Rh$_5$NiMo$_4$Mg$_2$ (I4/mmm), (001) in-plane biaxial strain of +2%, no out-of-plane cell relaxation; GAM; D(E) averaged from about 0.4 eV below to about 0.4 eV above E$_F$ 0.790 states/eV per atom
Au6InSn (Fmmm); GGA-PBEsol; D(E) averaged from about 0.4 eV below to about 0.4 eV above E$_F$ 0.330 states/eV per atom
PdSc (Cmmm); HSE12s; D(E) averaged from about 0.4 eV below to about 0.4 eV above E$_F$ 0.504 states/eV per atom
LaYRh2In4 (C2/m), at 3 GPa; optPBE-vdW; D(E) averaged from about 0.4 eV below to about 0.4 eV above E$_F$ 0.532 states/eV per atom
WNb$_2$Hf$_2$C$_5$ (R3m), 20% unlike-species pairs, R3m ordering; GGA-PBEsol; D(E) averaged from about 0.4 eV below to about 0.4 eV above E$_F$ 0.288 states/eV per atom
ordered Mg$_{0.5}$Cd$_{0.5}$Zn$_2$Rh$_4$Sn (I4/mmm); r2SCAN+D3(BJ)-ATM+SOC; D(E) averaged from about 0.4 eV below to about 0.4 eV above E$_F$ 0.333 states/eV per atom
Ti2SnMoS8 (Pmm2), on the lattice of Ti2VMoS8; r2SCAN+rVV10; D(E) averaged from about 0.4 eV below to about 0.4 eV above E$_F$ 0.426 states/eV per atom
Rh$_5$Ir$_5$Mn$_2$ (Pmmm), [010], [100] shear strain component = +4.5%; LDA; D(E) averaged from about 0.4 eV below to about 0.4 eV above E$_F$ 1.083 states/eV per atom; spin polarisation near the Fermi level 18.36 %; maximum atom-resolved spin moment 2.301 Bohr magnetons